{"formula": "IrNi2Sb6", "sg": "P-31m, no. 162", "xc": "r2SCAN meta-GGA", "bulk modulus [GPa]": 108}